- tetragonal BaCdSbF (P4/nmm), negative charge carriers (e⁻): r2SCAN + spin-orbit coupling (remark: The undoped crystal's own electrons and holes change the coefficient by 10 μV/K or more up to 10¹⁸ per cm³ at 600 K and up to 10¹⁹ at 900 K, and the second set's often at heavier doping and lower temperature too. Those values hang on the gap, and on giving electrons and holes the same relaxation time. r2SCAN usually makes a gap too narrow. HSE06 gives these bands a gap of 0.65 eV) max. power factor/τ (T = 300 K) 4.6 ×10¹⁰ W/(m K² s), max. power factor/τ (T = 600 K) 10 ×10¹⁰ W/(m K² s), max. power factor/τ (T = 900 K) 15 ×10¹⁰ W/(m K² s)
- orthorhombic BaCuScSeS2 (Cmcm): r2SCAN (remark: without LO-TO splitting) highest phonon wavenumber at q = 0 (without LO–TO splitting) 310 cm^-1
- trigonal Ba2Zn2O2TeSe (P3m1): r2SCAN (remark: signs depend on the cell's orientation) e15 coefficient -0.26 C/m², e22 coefficient 0.13 C/m², e31 coefficient -0.10 C/m², e33 coefficient -0.12 C/m²
- triclinic C14H26CdN2O12 (P-1), holes: r2SCAN + spin-orbit coupling (remark: The holes are so heavy that they may hop rather than move in bands, which the calculation assumes) 900 K Seebeck coefficient when doped to 1e+18 carriers per cubic centimeter 840 μV/K, 900 K Seebeck coefficient when doped to 1e+19 carriers per cubic centimeter 642 μV/K, 900 K Seebeck coefficient when doped to 1e+20 carriers per cubic centimeter 443 μV/K, 900 K Seebeck coefficient when doped to 1e+21 carriers per cubic centimeter 242 μV/K